Calculated properties

RbLaCdCl6 (P-31c) by HSE06 => calculated band gap 5.73 eV